Computed values

Task: estimate the r2SCAN + spin-orbit coupling result for BiMg2CaP [P3m1, No. 156].
Answer: spin-splitting energy ΔE (VB) 0.00 meV, conduction-band spin splitting 5 meV and conduction band spin splitting parameter α_c 0.34 eV Å